DFT results

Pt3Sn (P63/mmc) by r2SCAN meta-GGA => calculated band gap with SOC 0.00 eV
HfPt2Zn3 (P6/mmm) by r2SCAN meta-GGA => calculated band gap with SOC 0.00 eV
BaSrCu3AmO7 (Pmm2) by r2SCAN+U => calculated band gap with SOC 0.00 eV
NiIr2 (P-3m1) by r2SCAN meta-GGA => calculated band gap with SOC 0.00 eV
HfTa2Mo (P4/mmm) by r2SCAN meta-GGA => calculated band gap with SOC 0.00 eV
ScHfNb (P4/nmm) by r2SCAN meta-GGA => calculated band gap with SOC 0.00 eV
LiTl2CmCl6 (P-1) by r2SCAN+rVV10 => calculated band gap with SOC 3.57 eV
K2Pd2PaS4 (C2/m) by r2SCAN meta-GGA => calculated band gap with SOC 0.00 eV
Ag5Au2 (C2/c) by r2SCAN meta-GGA => calculated band gap with SOC 0.00 eV
Sn6P2Se3S (C2/m) by HSE06 hybrid DFT => calculated band gap with SOC 0.00 eV
CaYbSbI (R3m) by r2SCAN+rVV10 => calculated band gap with SOC 0.00 eV
Ba10CuZn4W5O30 (C2/m) by HSE06 hybrid DFT => calculated band gap with SOC 3.43 eV
Pd14PtAl (Amm2) by r2SCAN meta-GGA => calculated band gap with SOC 0.00 eV
CaSn2Te4 (Cmcm) by HSE06 hybrid DFT => calculated band gap with SOC 0.00 eV
AuNb2Te4 (P3m1) by r2SCAN+rVV10 => calculated band gap with SOC 0.00 eV
EuPtCd (Pnma) by r2SCAN meta-GGA => calculated band gap with SOC 0.00 eV
MgHfRhZn (F-43m) by r2SCAN meta-GGA => calculated band gap with SOC 0.00 eV
La5Au2C2 (Pbam) by r2SCAN meta-GGA => calculated band gap with SOC 0.00 eV
HfZr2NiPd3As4 (Pm) by HSE06 hybrid DFT => calculated band gap with SOC 0.00 eV
Hf4CuAg (P4/mmm) by r2SCAN meta-GGA => calculated band gap with SOC 0.00 eV
CaGa2Sb2 (R-3m) by HSE06 hybrid DFT => calculated band gap with SOC 0.00 eV
La4NiIr3 (Pmm2) by r2SCAN meta-GGA => calculated band gap with SOC 0.00 eV
Ba3Ir4Zn4 (I-43m) by HSE06 hybrid DFT => calculated band gap with SOC 0.00 eV
Cu3Au8In2 (Cmmm) by r2SCAN meta-GGA => calculated band gap with SOC 0.00 eV